Computed values

Crystal  Case  Functional  Remark  Result
C dangling bond (backed by three Si, a C adatom over a second-layer C) with added F near the interface of SiO2 on the polar faces of 4H-SiC (model 2)  0.4 Å into the amorphous SiO2 from interface 1, the Si face, (0001), of 4H-SiC against SiO2  DFT-HSE06  one site in one model; the site was built around H, so may be tight; a lower structure may be missing; not checked against measurements  binding energy of F relative to a free F atom (positive if bound), charge state 0 before and after binding 4.78 eV; F binding energy E_b (vs. free atom, positive = bound, E_F at the 4H-SiC VBM) 2.25 eV; E_bind(F) (isolated-atom reference, exothermic positive, E_F at midgap of 4H-SiC) 3.82 eV; E_b vs. free F atom (E_F = E_c of 4H-SiC, > 0 if bound) 4.78 eV
C on O's site with added F near the interface of amorphous SiO2 on amorphous InGaZnO4  1.7 Å into the amorphous InGaZnO4 from interface 1  HISS  one site in one model; includes a wider rearrangement of the stack; an unsure charge correction; the passivant doesn't stay bonded at the defect; not checked against measurements  binding energy of F relative to a free F atom (positive if bound), charge state +4 before and after binding 2.09 eV
an As vacancy with added F near the interface of Al2O3 on Ga-terminated GaAs(001)  1.7 Å into the GaAs from interface 1, the upper cation-terminated (001) face of GaAs against Al2O3  DFT-HSE06  one site in one model; the defect moves or rebonds away from this site; includes a wider rearrangement of the stack; not checked against measurements  binding energy of F relative to a free F atom (positive if bound), charge state +2 before and after binding 4.94 eV
N on O's site with added F near the interface of amorphous HfO2 on amorphous In2O3  2.3 Å into the amorphous In2O3 from interface 1  DFT-HSE06  one site in one model; includes a wider rearrangement of the stack; an unsure charge correction; its depth differs with its charge; not checked against measurements  binding energy E_b referenced to an isolated F atom, positive for a bound state, for the Fermi level at the valence band maximum of amorphous In2O3 3.04 eV; E_b(F) at E_F = midgap of a-In2O3 (vs. free F atom, E_b > 0 means bound) 4.06 eV